## elemental silicon (Si), Al–vacancy pair (Al_Si–Vac_Si), charge -2, spin 1/2, about C2h symmetry, nucleus: Si with 4 Si at 2.36 to 2.39 Å, 4.02 Å from the atom with the most spin, mean of 4 alike
r²SCAN on HSE06 geometries results
remark: the isotropic part lacks core polarization
isotropic ²⁹Si hyperfine coupling a: -7.29 MHz
axial ²⁹Si hyperfine coupling b (A∥ = a + 2b): -1.36 MHz